formula & space group & method & remark & formation energy [eV atom⁻¹] \\
\hline
CaRhZn5 & P4/mmm & SevenNet-l3i5 (machine-learned potential) & - & -0.3 \\
AgZr4InC2 & P-6m2 & r2SCAN+rVV10 & - & -0.7 \\
PbCl$_{3}$ & Fm-3m, no. 225 & MS2 & doubtful: it includes the strain energy of another functional's geometry & -0.8 \\
WFr$_{2}$OCl$_{5}$ & I4mm, no. 107 & DFT (r2SCAN) & - & -1.8 \\
HfTaGa & Fmmm & DFT (LDA) & - & -0.4 \\
Hf2WS3Te3 & P3m1 & hybrid DFT (HSE06) & doubtful: it includes the strain energy of another functional's geometry & -0.9 \\
MgCu2O3 & Pmmn & DFT (LDA) & doubtful: it includes the strain energy of another functional's geometry & -1.4 \\
Ta3GaC & Cmcm & DFT (PBEsol) & - & -0.5 \\
Pt$_{2}$MnTi & I4/mmm, no. 139 & RPA@PBEsol & doubtful: it includes the strain energy of another functional's geometry & -0.8 \\
Mo2SSeTe2 & P3m1 & DFT (LDA) & - & -0.5 \\
ordered Mg$_{0.25}$Zn$_{0.75}$Te & Pmm2, no. 25 & TM & doubtful: it includes the strain energy of another functional's geometry & -0.5 \\
KAgTe & P-6m2 & DFT (PBEsol) & - & -0.6 \\